Calculated properties

Task: estimate the hybrid DFT (HSE06) result for ikunolite (Bi4S3).
Answer: computed bandgap energy 0.0 eV

Q: What does DFT (r2SCAN) give for KSbO3 (Pm-3m, cubic)?
A: The computed bandgap energy is 0.0 eV.

Task: estimate the hybrid DFT (HSE06) result for CsReO4 (I4_1/a, tetragonal).
Answer: computed bandgap energy 6.0 eV

Task: estimate the hybrid DFT (HSE06) result for Y2Se3 (Fddd, orthorhombic).
Answer: computed bandgap energy 2.1 eV

Q: What does hybrid DFT (HSE06) give for Cs3Sb2Te3 (R3, rhombohedral)?
A: The computed bandgap energy is 2.1 eV.

Task: estimate the r²SCAN+U result for Ba2CoTcO6 (Fm-3m, cubic).
Answer: computed bandgap energy 0.3 eV

Q: What does r²SCAN+U give for K4ScCr2F12 (I4_1, tetragonal)?
A: The computed bandgap energy is 1.7 eV.

Q: What does DD-r²SCANH with spin-orbit coupling give for ordered Ba2SbI0.5Br0.5 (R-3m, rhombohedral)?
A: The computed bandgap energy is 1.7 eV.